First-principles data

compound	system	functional	remark	result
clean Ir(111) surface	band of the antisymmetric deformation of CH3 bonded to Si (6 modes per cell) at the reacting site after the step SiHMe3 → SiMe3* + H*, 1.0 nm² cell	rev-vdW-DF2	not checked against measurements; the product may have lower forms	IR band intensity per simulation cell (electric field along the surface normal) 2.8 km/mol
amorphous SiO₂ with a surface OH density of 4.1 nm⁻²	band of the antisymmetric Si-O stretch of O bonded to two Si (mixed with the O-C stretch of CH3 bonded to O; one mode per cell) at the reacting site after the step O-H* + SiPh(OMe)3 → O-SiPh(OMe)2* + MeOH, 1.5 nm² cell	rev-vdW-DF2	not checked against measurements; one small patch, and a learned potential made the glass; the product may have lower forms	IR band intensity per simulation cell (electric field along the surface normal) 230 km/mol
β-Si₃N₄(0001) covered with NH₂ (6.0 nm⁻²) and NH (6.0 nm⁻²)	band of the rock of CH3 bonded to N (the lower in wavenumber of 2 such; one mode per cell) at the reacting site after the step N-Hf(NH2)(NEtMe)2* + NH3 → N-Hf(NH2)2(NEtMe)* + HNEtMe (earlier: Hf(NEtMe)4 binds at N-H and loses NEtMe as HNEtMe, then NH3 replaces the grafted group's NEtMe with NH2, releasing HNEtMe), 1.5 nm² cell	PBEsol	not checked against measurements; the product may have lower forms	IR band intensity per simulation cell (electric field along the surface normal) 0.0 km/mol
bare monoclinic HfO₂ (1̄11) slab	band of the Si-O stretch of O bonded to two Hf and Si (mixed with the symmetric N-C stretch of CH3 bonded to N; one mode per cell) at the reacting site after the step SiMe2(NMe2)2 → SiMe2(NMe2)* + NMe2*, 1.3 nm² cell	PBEsol	not checked against measurements; the product may have lower forms; rough, from few k-points	integrated IR absorption intensity per cell, summed over both in-plane polarisations 25 km/mol
amorphous InGaZnO₄ with a surface OH density of 6.9 nm⁻²	band of the bend of CH bonded to two C and O (mixed with the umbrella of CH3 bonded to C; 2 modes per cell) at the reacting site before the step O-AlMe(OiPr)* + H2O → O-Al(OH)(OiPr)* + CH4 (earlier: AlMe2(OiPr) monomer binds at O-H and loses Me as CH4), 1.2 nm² cell	r2SCAN+rVV10	not checked against measurements; one small patch, and a learned potential made the glass	IR band intensity per simulation cell (electric field along the surface normal) 0.0 km/mol
hydroxylated α-Al2O3(1-102), with 4.1 terminal OH and 4.1 bridging OH per nm²	band of the bend of OH bonded to three Al (the highest in wavenumber of 4 such; 2 modes per cell) at the reacting site after the step O-H* + SiMe3(NMe2) → O-SiMe3* + HNMe2, 1.2 nm² cell	PBEsol	not checked against measurements; the product may have lower forms; rough, from few k-points	integrated IR absorption intensity per cell, summed over both in-plane polarisations 870 km/mol
hydroxylated MgO(111) surface (13.1 bridging OH/nm²)	band of the antisymmetric Mg-O stretch of O bonded to Hf and three Mg (one mode per cell) at the reacting site after the step O-H* + Hf(NMe2)4 → O-Hf(NMe2)3* + HNMe2, 0.9 nm² cell	rev-vdW-DF2	not checked against measurements; the product may have lower forms; less sure, as it couples to atoms that were held	IR band intensity per simulation cell (electric field along the surface normal) 10 km/mol
bare Al(111)	band of the Mo-F stretch of F bonded to Al and Mo (the 3rd highest in wavenumber of 3 such; one mode per cell) at the reacting site after the step MoF6 → MoF5* + F*, 1.1 nm² cell	PBEsol	not checked against measurements; the product may have lower forms	IR band intensity per simulation cell (electric field along the surface normal) 1.0 km/mol
clean Rh(111) surface	band of the symmetric Rh-N stretch of NH2 bonded to two Rh (2 modes per cell) at the reacting site after the step N2H4 → NH2* + NH2* (N2H4 dissociates at its N-N bond), 1.0 nm² cell	r2SCAN+rVV10	not checked against measurements; the product may have lower forms	IR band intensity per simulation cell (electric field along the surface normal) 0.7 km/mol
bare Si(100), with buckled dimers (p(2×2))	band of the skeletal bend at CH bonded to two C and Hf (mixed with the bend of CH bonded to two C and Hf; skeletal bend at Hf bonded to five C, two N and two Si; the higher in wavenumber of 2 such; one mode per cell) at the reacting site after the step HfCp(NMe2)3 → Hf(C5H5)(NMe2)2* + NMe2*, 1.2 nm² cell	rev-vdW-DF2	not checked against measurements; the product may have lower forms	IR band intensity per simulation cell (electric field along the surface normal) 0.3 km/mol
clean Mo(110) surface	band of the umbrella of CH3 bonded to O (one mode per cell) at the reacting site before the step OMe* + H* → MeOH (earlier: MeOH dissociates at a bond to H), 1.1 nm² cell	r2SCAN+rVV10	not checked against measurements	IR band intensity per simulation cell (electric field along the surface normal) 3.5 km/mol
bare Cu(111)	band of the antisymmetric Mo-Cl stretch of Cl bonded to Cu and Mo (one mode per cell) at the reacting site after the step MoO2Cl2 → MoOCl2* + O*, 0.9 nm² cell	rev-vdW-DF2	not checked against measurements; the product may have lower forms	IR band intensity per simulation cell (electric field along the surface normal) 0.0 km/mol
hydroxylated hexagonal La2O3(0001), with 10.0 OH per nm²	band of the bend of OH bonded to three La (the 3rd highest in wavenumber of 3 such; 2 modes per cell) at the reacting site before the step O-HfCl3* + H2O → O-HfCl2(OH)* + HCl (earlier: HfCl4 binds at O-H and loses Cl as HCl), 1.2 nm² cell	PBEsol	not checked against measurements; one of several forms of this termination; less sure, as it couples to atoms that were held; rough, from few k-points	integrated IR absorption intensity per cell, summed over both in-plane polarisations 240 km/mol
bare rutile TiO₂(110)	band of the Mo-O stretch of O bonded to Mo (one mode per cell) at the reacting site after the step MoO2Cl2 → MoO2Cl* + Cl*, 1.1 nm² cell	PBEsol	not checked against measurements; the product may have lower forms	IR band intensity per simulation cell (electric field along the surface normal) 70 km/mol
Ru(0001)-(2×2)-O (hcp hollow, 1/4 ML)	band of the C-H stretch of CH3 bonded to N (mixed with the antisymmetric C-H stretch of CH3 bonded to N; the 2nd highest in wavenumber of 4 such; 2 modes per cell) at the reacting site after the step Hf(NMe2)4 → Hf(NMe2)3* + NMe2*, 1.0 nm² cell	rev-vdW-DF2	not checked against measurements; the product may have lower forms	IR band intensity per simulation cell (electric field along the surface normal) 25 km/mol
H-terminated diamond(111) (one H per surface C atom)	band of the rock of CH3 bonded to N (mixed with the antisymmetric Hf-N stretch of N bonded to two C and Hf; the 4th highest in wavenumber of 4 such; 3 modes per cell) at the reacting site after the step C-H* + Hf(NMe2)4 → C-Hf(NMe2)3* + HNMe2, 0.9 nm² cell	PBEsol	not checked against measurements; the product may have lower forms	IR band intensity per simulation cell (electric field along the surface normal) 3.4 km/mol
clean Co(0001) surface	band of the S-C stretch of CH2 bonded to C and S (one mode per cell) at the reacting site after the step EtSH → SEt* + H* (EtSH dissociates at a bond to H), 0.8 nm² cell	r2SCAN+rVV10	not checked against measurements; the product may have lower forms	IR band intensity per simulation cell (electric field along the surface normal) 0.2 km/mol
bare Ge(100), with buckled dimers (p(2×2))	band of the rock of CH3 bonded to N (mixed with the antisymmetric N-C stretch of CH3 bonded to N; the 3rd highest in wavenumber of 3 such; 7 modes per cell) at the reacting site after the step Hf(NMe2)4 → Hf(NMe2)3* + NMe2*, 1.3 nm² cell	rev-vdW-DF2	not checked against measurements; the product may have lower forms	IR band intensity per simulation cell (electric field along the surface normal) 2.1 km/mol
clean Si₀.₂₅Ge₀.₇₅(001)-2×1	band of the umbrella of SiH3 bonded to Si (one mode per cell) at the reacting site after the step SiH4(g) → SiH3* + H* (at the two atoms of one dimer (bare Si and bare Si)), 2.5 nm² cell	PBEsol	not checked against measurements; the product may have lower forms	IR band intensity per simulation cell (electric field along the surface normal) 100 km/mol